When ZrHfSnTe6 (P3m1) is calculated with BEEF-vdW, the volume is 33.4 Å³ per atom.

We ran SOGGA11 on TeO3 (P-421c) and found that its lowest photon energy hν with α ≥ 10 μm⁻¹ is 1.979 eV, its reflectivity R(λ = 589 nm) is 20.06 %, its RI at 589 nm is 2.500, its extinction coefficient κ (λ = 589 nm) is 0.509, its RI at 193 nm is 2.164 and its extinction coefficient κ (λ = 193 nm) is 0.668.

When Ti5Si (Cmmm) (at a pressure of 5 GPa) is calculated with PBEsol+DMFT, the largest local d moment surviving at long times in the paramagnet is 0.200 μB, the highest instantaneous on-site magnetic moment of the d electrons is 1.673 μB and the ratio of the quasiparticle effective mass to the band mass is 1.215.

When USeAs (P4/nmm) is calculated with DFT-PBEsol, the ρ_calc is 10.38 g/cm³, the average nearest-neighbour interatomic distance is 2.829 angstrom, the unit-cell edge length a is 3.918 angstrom, the c is 8.169 angstrom and the average Se-site bond length (5 nearest neighbors) is 2.876 angstrom. In experiments on USeAs (P4/nmm), the density is 9.831 g/cm³ (PbFCl type, X-ray diffraction) and a = 3.962, c = 8.422 Å (ZrSiS type).

We ran DFT-PBEsol on Pt5Cu (P4/mmm) and found that its average DOS within approximately ±0.2 eV of the Fermi level is 1.537 states/eV per atom.

When GeHfO3 (Pm-3m) (at a pressure of 12 GPa) is calculated with hybrid DFT (HSE06), the volume is 12.8 Å³ per atom.

When BaAgNiAl5 (C2/m) is calculated with DFT (r2SCAN), the volume is 19.4 Å³ per atom.

When GeBi2S2Te2 (Imm2) (at a pressure of 2 GPa) is calculated with DFT (r2SCAN), the unit-cell edge length a is 5.675 angstrom, the length of lattice vector b is 6.065 angstrom, the c is 11.77 angstrom, the ρ_calc is 6.639 g/cm³, the average nearest-neighbour interatomic distance is 2.650 angstrom and the d_min(Te–first shell) is 2.845 angstrom.

We ran DFT-PBEsol on Co2Pt3 (R-3m) and found that its net spin moment is 0.82 μB/atom.

We ran DFT-PBEsol on ordered Sn0.75Ge0.25Te (P2/c) ([001] axis strained uniaxially by +3%) and found that its reflectivity R(λ = 589 nm) is 76.40 %, its RI at 589 nm is 2.807, its extinction coefficient κ (λ = 589 nm) is 5.751, its RI at 193 nm is 1.423 and its extinction coefficient κ (λ = 193 nm) is 2.172.

We ran DFT (r2SCAN) on Ag4CuNiSn2 (Pm) ([100] axis strained uniaxially by +0.5%) and found that its distance from copper to the furthest atom in its first coordination sphere is 3.276 angstrom.

We ran DFT (r2SCAN) on La2VNiO6 (R-3) ((0001) plane strained biaxially by -1%) (remark: not the ground state) and found that its highest spin moment of any atom is 1.616 μB, its strain-induced change in total energy is 2.771 meV per atom and its mean in-plane stress (negative in compression) is -3.500 GPa.